Relaxed structures from a DFT study of W on Se's site in free-standing monolayer 2H-MoSe2

They can include metastable forms and reference structures, such as a clean host or a free molecule. Learned potentials proposed many of the starting structures, and made any amorphous part.

A slab (Mo36Se71W), relaxed in HSE06:
108
Lattice="19.6876 0 0 -9.8438 17.05 0 0 0 19" pbc="T T F"
Se 1.675 4.971 7.717
Se 8.018 15.956 7.718
Se 3.376 1.878 7.876
Se 16.454 1.878 7.944
Se -1.602 4.703 7.944
Se 4.969 4.764 7.909
Se -0.02 7.639 7.92
Se 6.594 7.583 7.917
Se 3.305 7.68 7.874
Se 4.901 10.431 7.899
Se 8.214 10.389 7.917
Se 1.607 10.464 7.918
Se 6.486 13.19 7.874
Se 9.843 13.205 7.909
Se 3.226 13.269 7.918
Se -8.141 16.027 7.875
Se 4.859 16.089 7.92
Se 6.579 1.917 7.972
Se 9.862 1.9 7.982
Se 13.148 1.894 7.971
Se 8.25 4.728 7.956
Se 11.531 4.72 7.981
Se 14.817 4.706 7.994
Se 13.162 7.545 7.981
Se -3.269 7.558 7.971
Se 9.886 7.553 7.955
Se -4.917 10.401 7.982
Se -1.669 10.444 7.96
Se 11.515 10.383 7.955
Se -6.573 13.235 7.972
Se -3.313 13.274 7.984
Se -0.045 13.287 7.959
Se -4.931 16.108 7.973
Se -1.668 16.124 7.984
Se 1.605 16.116 7.96
Se 0.112 1.83 8.1
Mo 1.848 3.169 9.387
Mo 9.667 16.706 9.387
Mo 0.063 5.724 9.534
Mo 3.32 5.795 9.507
Mo 8.127 14.119 9.507
Mo 6.559 16.976 9.534
Mo 3.278 0 9.61
Mo 6.531 0.022 9.632
Mo 9.829 0.008 9.629
Mo -1.586 2.81 9.609
Mo 11.514 2.832 9.633
Mo 14.817 2.793 9.619
Mo 4.919 2.889 9.58
Mo 8.219 2.852 9.625
Mo -3.214 5.663 9.619
Mo 6.594 5.699 9.575
Mo 9.877 5.672 9.617
Mo 13.168 5.659 9.637
Mo -4.899 8.504 9.633
Mo -1.643 8.546 9.604
Mo 8.224 8.513 9.579
Mo 11.51 8.502 9.617
Mo 1.65 8.57 9.555
Mo 4.936 8.557 9.553
Mo 6.542 11.338 9.553
Mo 9.846 11.331 9.575
Mo 13.124 11.347 9.625
Mo -3.296 11.376 9.629
Mo -0.02 11.388 9.6
Mo 3.262 11.378 9.566
Mo -4.956 14.224 9.632
Mo -1.672 14.226 9.628
Mo 1.612 14.215 9.6
Mo 4.888 14.178 9.555
Mo 11.442 14.187 9.58
Mo 3.262 17.042 9.604
W 0.625 1.535 10.647
Se 16.515 1.806 11.244
Se -1.509 4.686 11.244
Se 4.917 4.807 11.196
Se 1.706 4.852 11.187
Se 0.028 7.597 11.209
Se 3.3 7.634 11.202
Se 6.569 7.595 11.218
Se 1.637 10.436 11.229
Se 4.911 10.426 11.214
Se 8.191 10.405 11.218
Se 6.523 13.216 11.202
Se 9.78 13.229 11.196
Se 3.265 13.256 11.229
Se 8.136 15.989 11.187
Se 4.92 16.069 11.209
Se 3.194 1.944 11.252
Se 6.537 1.938 11.26
Se 9.855 1.9 11.28
Se 13.165 1.869 11.274
Se 11.515 4.725 11.281
Se 14.836 4.696 11.268
Se 8.213 4.754 11.259
Se -3.239 7.555 11.274
Se 9.853 7.572 11.255
Se 13.15 7.556 11.281
Se -4.921 10.406 11.28
Se -1.64 10.43 11.265
Se 11.474 10.401 11.259
Se -6.613 13.26 11.26
Se -3.311 13.273 11.28
Se -0.018 13.271 11.261
Se -4.955 16.121 11.283
Se -1.666 16.122 11.28
Se 1.632 16.097 11.265
Se -8.29 16.152 11.253

A slab (Mo36Se71W, net moment 2 μB), relaxed in HSE06:
108
Lattice="19.6876 0 0 -9.8438 17.05 0 0 0 19" pbc="T T F"
Se 0.005 1.896 7.734
Se 16.337 1.858 7.83
Se -1.627 4.776 7.847
Se 8.144 16.06 7.834
Se 3.303 1.894 7.869
Se 6.567 1.895 7.934
Se 9.836 1.895 7.947
Se 13.101 1.896 7.926
Se 4.936 4.743 7.921
Se 14.769 4.738 7.934
Se 1.654 4.756 7.867
Se -0.001 7.603 7.919
Se 3.286 7.582 7.932
Se 6.57 7.582 7.95
Se 1.633 10.42 7.943
Se 4.92 10.413 7.946
Se 3.26 13.243 7.933
Se 6.552 13.239 7.925
Se -0.016 13.253 7.949
Se 9.848 13.26 7.934
Se -8.168 16.096 7.853
Se -4.905 16.09 7.923
Se -1.646 16.096 7.945
Se 1.614 16.093 7.934
Se 4.867 16.07 7.895
Se 8.211 4.739 7.951
Se 11.487 4.74 7.955
Se -3.286 7.567 7.958
Se 9.851 7.581 7.963
Se 13.128 7.579 7.966
Se -4.93 10.415 7.972
Se -1.654 10.417 7.956
Se 8.209 10.418 7.954
Se 11.488 10.419 7.966
Se -6.574 13.262 7.959
Se -3.29 13.252 7.957
Mo 19.651 0.037 9.415
Mo 18.059 2.795 9.404
Mo 3.287 0.018 9.537
Mo 1.597 2.819 9.47
Mo 0.021 5.683 9.532
Mo 6.534 17.03 9.502
Mo 6.556 0.001 9.586
Mo 4.908 2.848 9.56
Mo 8.197 2.842 9.596
Mo 11.482 2.838 9.595
Mo 14.771 2.828 9.553
Mo -3.252 5.642 9.575
Mo 3.282 5.67 9.558
Mo 6.563 5.683 9.593
Mo 9.848 5.683 9.608
Mo 13.135 5.675 9.604
Mo -1.638 8.514 9.595
Mo 1.64 8.52 9.584
Mo 4.92 8.52 9.595
Mo 8.206 8.527 9.607
Mo 11.487 8.525 9.618
Mo 14.77 8.513 9.618
Mo -3.287 11.363 9.614
Mo -0.006 11.36 9.601
Mo 3.275 11.36 9.593
Mo 6.559 11.365 9.594
Mo 9.843 11.377 9.604
Mo 13.117 11.375 9.619
Mo -4.931 14.216 9.597
Mo -1.65 14.206 9.602
Mo 1.63 14.202 9.59
Mo 4.908 14.197 9.568
Mo 8.195 14.217 9.553
Mo -8.224 14.252 9.576
Mo -0.009 17.047 9.594
Mo 3.266 17.043 9.568
Se 3.198 1.908 11.177
Se 6.532 1.9 11.231
Se 9.838 1.892 11.246
Se 13.143 1.885 11.222
Se 16.48 1.855 11.154
Se -1.537 4.609 11.175
Se 1.612 4.662 11.175
Se 4.906 4.727 11.224
Se 8.197 4.733 11.25
Se 14.794 4.704 11.227
Se -3.259 7.531 11.244
Se 0.009 7.547 11.223
Se 3.272 7.55 11.229
Se 6.557 7.573 11.249
Se 1.639 10.407 11.244
Se 4.917 10.415 11.244
Se -6.592 13.302 11.245
Se -0.005 13.258 11.247
Se 3.279 13.259 11.235
Se 6.564 13.279 11.222
Se 9.831 13.298 11.228
Se -4.946 16.126 11.225
Se -1.653 16.107 11.245
Se 1.638 16.101 11.236
Se 4.921 16.101 11.195
Se -8.265 16.248 11.179
Se 8.207 16.181 11.158
W -0.203 1.804 11.254
Se 11.492 4.727 11.253
Se 9.842 7.576 11.262
Se 13.131 7.565 11.264
Se -4.925 10.417 11.266
Se -1.641 10.405 11.254
Se 8.199 10.429 11.252
Se 11.477 10.429 11.265
Se -3.294 13.267 11.255

A slab (Mo36Se71W, charge -1, net moment 1 μB), relaxed in HSE06:
108
Lattice="19.6876 0 0 -9.8438 17.05 0 0 0 19" pbc="T T F"
Se 1.663 4.939 7.722
Se 8.041 15.983 7.723
Se 3.347 1.869 7.888
Se 16.46 1.875 7.919
Se -1.596 4.699 7.92
Se 8.239 4.726 7.938
Se 4.952 4.751 7.899
Se -0.017 7.635 7.901
Se 6.585 7.581 7.903
Se 9.88 7.557 7.936
Se 3.296 7.663 7.866
Se -1.666 10.442 7.943
Se 4.902 10.431 7.886
Se 8.212 10.397 7.903
Se 11.511 10.392 7.938
Se 1.609 10.461 7.904
Se 6.496 13.206 7.866
Se 9.846 13.226 7.899
Se -0.041 13.285 7.944
Se 3.23 13.269 7.904
Se -8.146 16.054 7.885
Se 1.608 16.114 7.943
Se 4.865 16.09 7.901
Se 0.103 1.835 7.951
Se 6.571 1.906 7.959
Se 9.859 1.897 7.964
Se 13.152 1.894 7.951
Se 11.526 4.72 7.96
Se 14.817 4.706 7.967
Se 13.16 7.549 7.96
Se -3.267 7.555 7.951
Se -4.916 10.404 7.963
Se -6.568 13.246 7.959
Se -3.309 13.276 7.97
Se -4.937 16.111 7.973
Se -1.668 16.12 7.97
Mo 1.794 3.119 9.406
Mo 9.687 16.777 9.406
Mo 0.054 5.726 9.519
Mo 3.304 5.777 9.498
Mo 1.645 8.568 9.541
Mo 4.931 8.553 9.538
Mo 6.543 11.345 9.538
Mo 8.134 14.142 9.498
Mo 4.888 14.184 9.541
Mo 6.554 16.984 9.519
Mo 3.275 0 9.621
Mo 6.538 0.016 9.622
Mo 9.831 0.006 9.612
Mo -1.545 2.786 9.562
Mo 8.216 2.849 9.605
Mo 11.513 2.832 9.611
Mo 14.823 2.799 9.595
Mo 4.913 2.875 9.57
Mo -3.215 5.655 9.594
Mo 6.583 5.695 9.559
Mo 9.872 5.673 9.596
Mo 13.167 5.659 9.613
Mo -4.899 8.504 9.611
Mo -1.641 8.544 9.584
Mo 8.218 8.516 9.561
Mo 11.507 8.505 9.595
Mo 9.844 11.341 9.558
Mo -3.292 11.375 9.611
Mo -0.018 11.386 9.583
Mo 3.262 11.378 9.552
Mo 13.125 11.351 9.605
Mo -4.947 14.22 9.622
Mo -1.666 14.223 9.614
Mo 1.615 14.214 9.583
Mo 11.452 14.198 9.569
Mo 3.265 17.041 9.584
W 0.61 1.544 10.79
Se 16.533 1.816 11.211
Se 6.539 1.934 11.247
Se 13.171 1.873 11.248
Se -1.509 4.665 11.21
Se 14.836 4.695 11.245
Se 1.684 4.841 11.18
Se 4.908 4.797 11.184
Se 8.207 4.753 11.236
Se -3.239 7.548 11.248
Se 0.023 7.594 11.195
Se 3.293 7.625 11.185
Se 6.563 7.592 11.2
Se 9.85 7.574 11.232
Se -1.639 10.426 11.246
Se 1.638 10.434 11.213
Se 4.911 10.426 11.197
Se 8.191 10.411 11.2
Se 11.472 10.407 11.236
Se 6.528 13.228 11.185
Se 9.785 13.241 11.184
Se -6.608 13.26 11.247
Se -0.012 13.269 11.245
Se 3.267 13.257 11.213
Se 8.137 16.013 11.178
Se 1.636 16.099 11.246
Se 4.92 16.075 11.195
Se 3.214 1.943 11.256
Se 9.856 1.901 11.259
Se 11.514 4.726 11.256
Se 13.148 7.557 11.256
Se -4.921 10.405 11.258
Se -3.303 13.268 11.266
Se -8.279 16.132 11.257
Se -4.944 16.115 11.278
Se -1.658 16.119 11.266

A slab (Mo36Se71W, charge +2), relaxed in r2SCAN+rVV10:
108
Lattice="19.822 0 0 -9.911 17.1663 0 0 0 19" pbc="T T F"
Se -0.007 1.903 7.694
Se 3.348 1.869 7.883
Se 16.462 1.869 7.882
Se -1.652 4.824 7.883
Se 1.641 4.826 7.882
Se -0.006 7.677 7.946
Se -8.211 16.185 7.884
Se -4.917 16.183 7.946
Se 4.904 16.183 7.946
Se 8.198 16.182 7.883
Se 6.616 1.908 7.968
Se 9.905 1.909 7.983
Se 13.195 1.908 7.968
Se 4.957 4.769 7.956
Se 8.258 4.769 7.98
Se 11.553 4.768 7.98
Se 14.853 4.769 7.956
Se -3.32 7.634 7.968
Se 3.309 7.636 7.968
Se 6.607 7.628 7.981
Se 9.905 7.626 7.984
Se 13.203 7.627 7.98
Se -4.967 10.484 7.983
Se -1.663 10.496 7.977
Se 1.65 10.496 7.977
Se 4.954 10.484 7.984
Se 8.255 10.482 7.981
Se 11.555 10.482 7.981
Se -6.612 13.335 7.969
Se -3.304 13.339 7.977
Se -0.007 13.348 7.982
Se 3.291 13.339 7.978
Se 6.598 13.334 7.969
Se 9.905 13.34 7.957
Se -1.647 16.208 7.977
Se 1.635 16.208 7.977
Mo -0.008 0.061 9.47
Mo -1.603 2.824 9.469
Mo 1.591 2.825 9.47
Mo 6.602 -0.001 9.625
Mo 9.905 0.001 9.641
Mo 13.207 -0.002 9.625
Mo 4.928 2.855 9.599
Mo 8.25 2.862 9.639
Mo 11.561 2.862 9.639
Mo 14.882 2.854 9.599
Mo -0.005 5.735 9.559
Mo 3.285 5.701 9.599
Mo 6.597 5.716 9.633
Mo 9.905 5.721 9.644
Mo 13.213 5.716 9.633
Mo 16.526 5.7 9.599
Mo -1.661 8.578 9.625
Mo 1.648 8.579 9.625
Mo 4.952 8.574 9.64
Mo 8.255 8.579 9.644
Mo 11.555 8.579 9.644
Mo 14.858 8.574 9.639
Mo -3.314 11.438 9.641
Mo -0.006 11.438 9.639
Mo 3.302 11.438 9.641
Mo 6.607 11.441 9.64
Mo 9.905 11.446 9.634
Mo 13.202 11.441 9.64
Mo -4.964 14.3 9.626
Mo -1.66 14.302 9.64
Mo 1.647 14.302 9.64
Mo 4.95 14.299 9.626
Mo 8.261 14.322 9.6
Mo 11.548 14.323 9.6
Mo -6.599 17.155 9.56
Mo 6.586 17.154 9.56
W -0.005 1.905 11.113
Se 3.219 1.886 11.219
Se 16.593 1.885 11.218
Se -1.6 4.701 11.219
Se 1.591 4.705 11.219
Se -8.291 16.291 11.22
Se 8.277 16.289 11.219
Se 6.575 1.91 11.28
Se 9.905 1.909 11.299
Se 13.236 1.909 11.28
Se 4.929 4.753 11.271
Se 8.247 4.766 11.299
Se 11.563 4.766 11.299
Se 14.881 4.752 11.271
Se -3.301 7.598 11.279
Se -0.006 7.612 11.265
Se 3.289 7.6 11.28
Se 6.6 7.62 11.3
Se 9.905 7.626 11.306
Se 13.211 7.619 11.299
Se -4.967 10.484 11.299
Se -1.66 10.479 11.295
Se 1.648 10.479 11.295
Se 4.954 10.484 11.3
Se 8.258 10.491 11.3
Se 11.552 10.491 11.3
Se -3.317 13.349 11.295
Se -0.007 13.347 11.298
Se 3.304 13.349 11.296
Se -6.633 13.369 11.28
Se 6.619 13.369 11.28
Se 9.905 13.372 11.272
Se -4.973 16.216 11.265
Se -1.663 16.214 11.296
Se 1.65 16.214 11.296
Se 4.96 16.215 11.265

A slab (Mo36Se71W, charge +2), relaxed in rev-vdW-DF2:
108
Lattice="19.8217 0 0 -9.9108 17.1661 0 0 0 19" pbc="T T F"
Se 0 1.907 7.683
Se 3.353 1.875 7.864
Se 6.621 1.912 7.948
Se 13.201 1.911 7.949
Se 16.47 1.875 7.868
Se -1.648 4.826 7.868
Se 1.647 4.827 7.866
Se 4.963 4.773 7.937
Se 14.859 4.773 7.937
Se -3.314 7.639 7.949
Se 3.314 7.639 7.95
Se 0 7.678 7.929
Se -6.604 13.337 7.948
Se 6.604 13.338 7.95
Se 9.91 13.343 7.937
Se -8.206 16.186 7.864
Se -4.913 16.188 7.926
Se 4.914 16.188 7.929
Se 8.206 16.187 7.866
Se 9.911 1.913 7.964
Se 8.263 4.772 7.96
Se 11.558 4.772 7.96
Se 6.612 7.631 7.961
Se 9.911 7.63 7.964
Se 13.209 7.631 7.96
Se -4.96 10.488 7.963
Se -1.656 10.499 7.959
Se 1.657 10.499 7.96
Se 4.96 10.488 7.965
Se 8.26 10.485 7.961
Se 11.561 10.485 7.96
Se -3.298 13.343 7.958
Se 3.298 13.343 7.96
Se 0.001 13.351 7.964
Se -1.641 16.212 7.958
Se 1.642 16.212 7.959
Mo 0.001 0.062 9.472
Mo -1.595 2.828 9.478
Mo 1.599 2.829 9.472
Mo 6.608 0.003 9.621
Mo 9.911 0.005 9.638
Mo 13.214 0.003 9.623
Mo 4.934 2.858 9.595
Mo 8.255 2.866 9.635
Mo 11.566 2.867 9.635
Mo 14.887 2.858 9.597
Mo -3.291 5.706 9.597
Mo -0.001 5.735 9.559
Mo 3.29 5.705 9.597
Mo 6.603 5.72 9.629
Mo 9.911 5.724 9.639
Mo 13.218 5.72 9.629
Mo -1.654 8.582 9.623
Mo 1.655 8.582 9.623
Mo 4.959 8.577 9.636
Mo 8.261 8.582 9.64
Mo 11.561 8.582 9.639
Mo 14.863 8.578 9.635
Mo -3.308 11.441 9.637
Mo 0 11.442 9.637
Mo 3.308 11.441 9.639
Mo 6.614 11.444 9.636
Mo 9.911 11.449 9.629
Mo 13.208 11.445 9.635
Mo -8.267 14.325 9.595
Mo -4.958 14.303 9.621
Mo -1.654 14.306 9.636
Mo 1.654 14.306 9.637
Mo 4.958 14.303 9.623
Mo 8.267 14.325 9.597
Mo -6.596 17.16 9.556
Mo 6.596 17.16 9.559
W 0.004 1.905 11.129
Se 3.229 1.889 11.233
Se 16.59 1.891 11.236
Se -1.601 4.714 11.236
Se 1.599 4.71 11.235
Se -8.28 16.286 11.233
Se 8.283 16.288 11.235
Se 6.581 1.913 11.291
Se 9.91 1.914 11.311
Se 13.24 1.913 11.292
Se 4.937 4.757 11.283
Se 8.253 4.77 11.311
Se 11.568 4.771 11.311
Se 14.885 4.758 11.283
Se -3.296 7.605 11.292
Se 0 7.615 11.278
Se 3.296 7.603 11.293
Se 6.607 7.623 11.311
Se 9.911 7.629 11.317
Se 13.215 7.624 11.311
Se -4.961 10.488 11.31
Se -1.654 10.483 11.308
Se 1.654 10.483 11.308
Se 4.961 10.487 11.312
Se 8.264 10.494 11.311
Se 11.558 10.495 11.311
Se -6.626 13.371 11.291
Se -3.311 13.353 11.307
Se 0 13.351 11.31
Se 3.311 13.353 11.308
Se 6.626 13.371 11.293
Se 9.912 13.374 11.283
Se -4.969 16.22 11.275
Se -1.657 16.218 11.307
Se 1.657 16.218 11.308
Se 4.968 16.22 11.278

A slab (Mo36Se71W, charge +1, net moment 1 μB), relaxed in rev-vdW-DF2:
108
Lattice="19.8217 0 0 -9.9108 17.1661 0 0 0 19" pbc="T T F"
Se 0.002 1.909 7.688
Se 16.439 1.864 7.813
Se -1.632 4.846 7.821
Se -8.182 16.191 7.821
Se 8.183 16.166 7.813
Se 3.294 1.924 7.902
Se 13.195 1.916 7.939
Se 1.662 4.751 7.902
Se 4.962 4.772 7.945
Se 14.86 4.769 7.922
Se -3.307 7.637 7.938
Se 0.014 7.655 7.925
Se -6.602 13.344 7.938
Se 6.605 13.33 7.939
Se 9.908 13.346 7.922
Se -4.926 16.211 7.925
Se 4.901 16.181 7.907
Se 6.602 1.916 7.953
Se 9.902 1.914 7.963
Se 8.258 4.771 7.964
Se 11.556 4.771 7.958
Se 3.309 7.621 7.952
Se 6.61 7.627 7.964
Se 9.909 7.628 7.964
Se 13.212 7.63 7.956
Se -4.958 10.489 7.957
Se -1.652 10.495 7.951
Se 1.656 10.492 7.955
Se 4.956 10.479 7.962
Se 8.258 10.483 7.957
Se 11.562 10.487 7.955
Se -3.299 13.348 7.951
Se 3.293 13.336 7.95
Se -0.003 13.35 7.957
Se -1.648 16.215 7.955
Se 1.633 16.211 7.95
Mo 19.792 0.023 9.38
Mo 18.175 2.824 9.38
Mo 6.587 17.154 9.53
Mo 3.306 0.024 9.556
Mo 6.604 0.006 9.62
Mo 9.907 0.004 9.632
Mo 13.211 0.002 9.607
Mo 1.541 2.797 9.557
Mo 4.928 2.868 9.61
Mo 8.249 2.865 9.636
Mo 11.563 2.865 9.63
Mo 14.895 2.852 9.577
Mo -3.281 5.694 9.572
Mo 0.022 5.712 9.556
Mo 3.296 5.695 9.609
Mo 6.604 5.72 9.635
Mo 9.912 5.723 9.639
Mo 13.222 5.716 9.621
Mo -4.952 8.576 9.626
Mo -1.647 8.575 9.611
Mo 1.656 8.578 9.62
Mo 4.954 8.573 9.636
Mo 8.26 8.583 9.638
Mo 11.563 8.583 9.634
Mo -3.305 11.443 9.628
Mo 0.001 11.44 9.629
Mo 3.305 11.439 9.632
Mo 6.611 11.443 9.63
Mo -6.612 11.45 9.626
Mo 9.91 11.454 9.62
Mo -8.272 14.339 9.572
Mo -4.96 14.313 9.61
Mo -1.655 14.308 9.629
Mo 1.652 14.305 9.627
Mo 4.955 14.301 9.606
Mo 8.266 14.335 9.576
W -0.396 1.679 11.197
Se 16.621 1.871 11.234
Se -1.579 4.659 11.185
Se -8.317 16.33 11.185
Se 8.28 16.32 11.233
Se 3.211 1.908 11.252
Se 6.575 1.912 11.295
Se 9.908 1.911 11.306
Se 13.248 1.914 11.276
Se 1.606 4.688 11.252
Se 4.937 4.758 11.297
Se 8.255 4.769 11.312
Se 11.574 4.769 11.305
Se 14.9 4.752 11.263
Se -3.286 7.588 11.274
Se 0.003 7.597 11.267
Se 3.291 7.599 11.295
Se 6.605 7.626 11.312
Se 9.913 7.631 11.312
Se 13.222 7.622 11.3
Se -4.958 10.489 11.299
Se -1.653 10.477 11.296
Se 1.652 10.48 11.302
Se 4.958 10.486 11.305
Se 8.265 10.5 11.304
Se 11.56 10.501 11.3
Se -6.634 13.388 11.273
Se -3.316 13.357 11.296
Se -0.001 13.351 11.301
Se 3.311 13.354 11.296
Se 6.63 13.377 11.275
Se 9.914 13.389 11.262
Se -4.983 16.232 11.267
Se -1.661 16.217 11.302
Se 1.658 16.218 11.296
Se 4.965 16.218 11.256

A slab (Mo36Se71W), relaxed in rev-vdW-DF2:
108
Lattice="19.8217 0 0 -9.9108 17.1661 0 0 0 19" pbc="T T F"
Se 1.682 5 7.694
Se 8.076 16.071 7.696
Se 3.393 1.891 7.853
Se 13.238 1.907 7.95
Se 16.57 1.888 7.926
Se -1.609 4.733 7.926
Se 4.998 4.797 7.887
Se 8.303 4.761 7.935
Se -3.291 7.609 7.95
Se 6.636 7.636 7.898
Se 9.952 7.606 7.935
Se -0.02 7.692 7.901
Se 3.325 7.729 7.857
Se -1.68 10.515 7.941
Se 1.618 10.535 7.9
Se 4.934 10.503 7.882
Se 8.268 10.462 7.898
Se 11.591 10.455 7.935
Se 6.533 13.283 7.856
Se 9.908 13.299 7.887
Se -0.045 13.378 7.941
Se 3.249 13.359 7.9
Se -8.2 16.141 7.851
Se 1.617 16.225 7.941
Se 4.892 16.199 7.901
Se 6.625 1.929 7.95
Se 9.929 1.913 7.962
Se 14.919 4.738 7.972
Se 11.609 4.752 7.96
Se 13.251 7.597 7.96
Se -4.951 10.472 7.962
Se -6.616 13.324 7.95
Se -3.335 13.364 7.964
Se -4.964 16.217 7.953
Se -1.678 16.233 7.964
Se 0.114 1.842 8.065
Mo 1.858 3.19 9.387
Mo 9.734 16.823 9.387
Mo 0.065 5.763 9.538
Mo 3.335 5.828 9.51
Mo 8.184 14.225 9.51
Mo 6.606 17.091 9.538
Mo 3.296 0.002 9.61
Mo 6.576 0.023 9.633
Mo 9.896 0.008 9.632
Mo -1.587 2.823 9.615
Mo 14.92 2.811 9.62
Mo 4.951 2.905 9.581
Mo 8.274 2.872 9.626
Mo 11.593 2.851 9.635
Mo -3.233 5.701 9.62
Mo 6.636 5.738 9.577
Mo 9.943 5.711 9.619
Mo 13.258 5.697 9.638
Mo -4.932 8.562 9.635
Mo -1.655 8.604 9.607
Mo 1.66 8.628 9.56
Mo 4.969 8.613 9.557
Mo 8.278 8.572 9.581
Mo 11.588 8.56 9.619
Mo 6.588 11.418 9.557
Mo 9.912 11.41 9.577
Mo 13.213 11.425 9.626
Mo -3.318 11.453 9.632
Mo -0.021 11.465 9.604
Mo 3.285 11.455 9.571
Mo -4.991 14.319 9.633
Mo -1.683 14.323 9.631
Mo 1.623 14.313 9.604
Mo 4.922 14.276 9.56
Mo 11.523 14.286 9.581
Mo 3.284 17.158 9.607
W 0.618 1.553 10.676
Se 4.95 4.836 11.22
Se 1.711 4.876 11.217
Se 0.027 7.649 11.236
Se 6.612 7.646 11.244
Se 3.321 7.682 11.229
Se 4.944 10.497 11.241
Se 8.247 10.478 11.244
Se 6.571 13.311 11.229
Se 9.849 13.322 11.22
Se 8.197 16.108 11.216
Se 4.952 16.18 11.236
Se 16.63 1.818 11.268
Se 9.922 1.914 11.304
Se 13.256 1.884 11.298
Se 3.217 1.958 11.265
Se 6.582 1.951 11.285
Se -1.519 4.716 11.268
Se 14.939 4.727 11.29
Se 8.267 4.787 11.282
Se 11.594 4.758 11.305
Se -3.262 7.605 11.298
Se 9.92 7.624 11.279
Se 13.239 7.608 11.305
Se -4.956 10.477 11.304
Se -1.652 10.501 11.291
Se 1.648 10.507 11.256
Se 11.551 10.474 11.282
Se 3.287 13.347 11.256
Se -6.657 13.351 11.285
Se -3.334 13.363 11.305
Se -0.018 13.362 11.287
Se -4.99 16.232 11.306
Se -1.677 16.233 11.305
Se 1.642 16.208 11.291
Se -8.347 16.26 11.267

A slab (Mo36Se71W, charge -1, net moment 1 μB), relaxed in rev-vdW-DF2:
108
Lattice="19.8217 0 0 -9.9108 17.1661 0 0 0 19" pbc="T T F"
Se 1.672 4.968 7.696
Se 8.098 16.096 7.697
Se 3.317 7.711 7.847
Se 6.544 13.299 7.847
Se 0.104 1.847 7.912
Se 3.366 1.883 7.862
Se 6.615 1.919 7.938
Se 9.926 1.91 7.943
Se 13.243 1.906 7.931
Se 16.577 1.886 7.903
Se -1.604 4.728 7.903
Se 14.92 4.737 7.947
Se 4.985 4.783 7.875
Se 8.294 4.759 7.918
Se 11.606 4.752 7.94
Se -3.288 7.606 7.931
Se 6.629 7.633 7.882
Se 9.946 7.609 7.916
Se 13.25 7.6 7.94
Se -0.017 7.686 7.881
Se -4.949 10.475 7.943
Se -1.677 10.513 7.923
Se 1.62 10.531 7.884
Se 4.935 10.502 7.867
Se 8.267 10.47 7.882
Se 11.589 10.464 7.918
Se -6.613 13.337 7.938
Se 9.913 13.318 7.875
Se -0.042 13.376 7.924
Se 3.253 13.359 7.884
Se -8.206 16.168 7.861
Se 1.619 16.223 7.923
Se 4.899 16.2 7.881
Se -3.333 13.367 7.95
Se -4.971 16.221 7.95
Se -1.68 16.23 7.951
Mo 1.805 3.137 9.402
Mo 9.752 16.895 9.402
Mo 0.057 5.762 9.521
Mo 3.322 5.808 9.5
Mo 1.655 8.624 9.544
Mo 4.963 8.61 9.541
Mo 6.588 11.424 9.541
Mo 8.194 14.246 9.5
Mo 4.922 14.282 9.544
Mo 6.602 17.097 9.521
Mo 3.295 0.004 9.622
Mo 6.58 0.017 9.624
Mo 9.898 0.006 9.614
Mo -1.543 2.798 9.571
Mo 14.926 2.815 9.597
Mo 4.943 2.895 9.569
Mo 8.272 2.868 9.607
Mo 11.592 2.85 9.613
Mo -3.234 5.693 9.597
Mo 6.627 5.734 9.56
Mo 9.939 5.712 9.597
Mo 13.258 5.697 9.615
Mo -4.931 8.563 9.613
Mo -1.651 8.601 9.587
Mo 8.274 8.574 9.563
Mo 11.586 8.564 9.597
Mo 9.91 11.421 9.56
Mo 13.215 11.429 9.607
Mo -3.315 11.452 9.614
Mo -0.018 11.464 9.587
Mo 3.285 11.455 9.555
Mo -4.983 14.319 9.624
Mo -1.677 14.32 9.617
Mo 1.626 14.311 9.587
Mo 11.527 14.298 9.569
Mo 3.289 17.156 9.587
W 0.608 1.558 10.8
Se 16.649 1.827 11.235
Se -1.516 4.695 11.235
Se 4.942 4.827 11.21
Se 1.693 4.862 11.206
Se 0.024 7.644 11.221
Se 6.608 7.643 11.225
Se 3.314 7.671 11.21
Se 1.649 10.504 11.239
Se 4.945 10.497 11.223
Se 8.248 10.483 11.225
Se 3.29 13.347 11.239
Se 6.577 13.322 11.21
Se 9.854 13.334 11.21
Se 8.2 16.13 11.206
Se 4.955 16.185 11.221
Se 6.581 1.948 11.27
Se 9.922 1.914 11.283
Se 13.262 1.886 11.273
Se 3.229 1.958 11.28
Se 14.94 4.726 11.269
Se 8.262 4.785 11.26
Se 11.592 4.758 11.281
Se -3.261 7.599 11.273
Se 9.917 7.626 11.257
Se 13.238 7.608 11.281
Se -4.955 10.477 11.283
Se -1.65 10.497 11.271
Se 11.55 10.479 11.26
Se -6.655 13.353 11.27
Se -3.328 13.359 11.291
Se -0.013 13.359 11.271
Se -8.34 16.25 11.281
Se -4.981 16.227 11.304
Se -1.671 16.23 11.291
Se 1.647 16.208 11.271
